formula, symmetry, system, functional, remark, result, lab value
hexagonal ordered W₀.₅Mo₀.₅Se₂, "P6̄m2, hexagonal", "+1.2% shear, axes [11̄00] and [112̄0]", PBE+D3(BJ), -, mean NN distance 2.528 Å; minimum first-shell coordination distance d_min of Se 2.524 Å; maximum distance from Se to its first-shell neighbors 2.540 Å, -
monoclinic LuZrPtAu₃, "Cm, monoclinic", 16 GPa, revPBE, -, theoretical energy band gap 0.0 eV, -
trigonal TiO₂, "P3₁21, trigonal", -1% uniaxial strain parallel to [0001], DFT (LDA), doubtful, directionally averaged hole effective mass (harmonic mean) 1.597 m_0, "unstrained TiO2 (anatase, I41/amd): hole mass = 0.8 m_e (298 K)"
GeSb2SeTe3, -, sheet, DFT (PBE), -, electron effective mass m* 0.10 m_0, -